Calculated properties

* BaCoInO4 [P21/m]: r²SCAN+U site magnetic moment (max.) 1.73 Bohr magnetons, μ_0M_s 0.00 T, FM stabilisation energy against the most favourable competing order -48 meV per magnetic atom
* orthorhombic GaNOZn [Pmc2$_1$, no. 26]: r2SCAN meta-GGA ρ$_{calc}$ 5.86 g cm⁻³, formation energy with respect to competing phases 76 meV/atom, cohesive energy per atom 4.06 eV per atom
* Ag2ZrGa [Pmm2]: r2SCAN meta-GGA enthalpy of formation -0.24 eV per atom
* trigonal CrMnTe$_3$Zn [P3m1, no. 156]: r²SCAN+rVV10 site magnetic moment (max.) 4.46 Bohr magnetons, μ_0M_s 0.34 T, absolute value of the spin polarization at E$_F$ 100 %, FM stabilisation energy against the most favourable competing order -69 meV per magnetic atom
* orthorhombic BFe$_2$Tc [Cmcm, no. 63], double counting: fixed, bands: pbesol, kelvin: 600: PBEsol+DMFT at 600 K with a fixed double counting, paramagnetic gap in the paramagnetic DMFT spectral function 0.0 eV, ratio of the DMFT effective mass to the band mass 2.76, linear specific-heat coefficient γ (DMFT, per f.u.) 57.7 mJ/(mol K²), DMFT long-time local moment along one axis in the paramagnetic state, maximum over sites 1.08 Bohr magnetons, largest single-axis instantaneous local moment from dynamical mean-field theory 2.03 Bohr magnetons
* YMoAlC [F-43m]: r2SCAN meta-GGA total magnetic moment per atom 0.00 μ_B/atom
* monoclinic InPtSi$_2$ [P2$_1$/m, no. 11]: r2SCAN meta-GGA enthalpy of formation -0.35 eV per atom
* tetragonal Ag$_2$S$_2$Sr [I4$_1$/amd, no. 141]: r2SCAN meta-GGA atomic volume 23.9 Å3/atom
* strontium vanadate fluorapatite (FO$_{12}$Sr$_5$V$_3$): HSE06 hybrid DFT calculated direct band gap 5.81 eV, ρ$_{calc}$ 4.11 g cm⁻³, formation energy with respect to competing phases -38 meV/atom
* trigonal GaN$_2$Zn [P3m1, no. 156]: r2SCAN meta-GGA calculated E$_g$ 0.00 eV
* K2Cu2TiTe4 [P42/mcm], (001) surface: r2SCAN meta-GGA VBM depth below vacuum 2.42 eV
* cubic N$_2$O$_4$ [Im$\bar{3}$, no. 204]: r²SCAN+U+rVV10 ρ$_{calc}$ 2.09 g cm⁻³; vs measured: density = 1.979 g/cm³ (solid, 78 K)
* monoclinic AgO$_5$TiV [Cc, no. 9]: r2SCAN meta-GGA atomic volume 13.0 Å3/atom
* monoclinic Al$_3$Mn$_4$Si$_5$ [C2, no. 5]: r2SCAN meta-GGA enthalpy of formation -0.21 eV per atom
* V2Mn [I4/mmm]: r2SCAN meta-GGA (remark: the magnetic order is undecided) total magnetic moment per atom 0.00 μ_B/atom
* hexagonal AsCa$_3$F$_5$Mn [P6$_3$mc, no. 186]: r²SCAN+U bulk modulus 70 GPa
* monoclinic AgF$_4$NO [P2$_1$/c, no. 14]: HSE06 hybrid DFT enthalpy of formation -0.79 eV per atom
* (011)-oriented monoclinic Ag$_2$O$_3$Te surface [P2$_1$/c, no. 14]: r2SCAN meta-GGA surface energy 0.31 J/m^2
* orthorhombic Al$_2$Ca$_3$Co$_5$Si$_5$ [Imm2, no. 44]: r2SCAN meta-GGA calculated E$_g$ 0.00 eV
* gamma-Ge$_3$N$_4$: r2SCAN meta-GGA enthalpy of formation -0.06 eV per atom; vs measured: Ge3N4 (phase not stated): formation enthalpy = -65.3 kJ/mol (298 K)
* tetragonal LiMn$_2$O$_4$ [P$\bar{4}$m2, no. 115], double counting: following, bands: pbesol, kelvin: 600: PBEsol+DMFT at 600 K smaller of the magnetic-ion shares of the valence and conduction band edge states in DMFT, taken as 0 when no gap exists or a wide band sets it 25 %
* cubic CoNi$_5$ [F$\bar{4}$3m, no. 216]: r2SCAN meta-GGA enthalpy of formation 0.25 eV per atom
* Fe3ErN4 [Pmn21, no. 31]: r2SCAN meta-GGA atomic volume 11.4 Å3/atom
* cubic LaNi$_3$O$_{12}$Tc$_4$ [Im$\bar{3}$, no. 204]: r2SCAN meta-GGA ρ$_{calc}$ 6.89 g cm⁻³, formation energy with respect to competing phases 66 meV/atom, cohesive energy per atom 5.57 eV per atom, DOS(E$_F$) 0.62 per eV per atom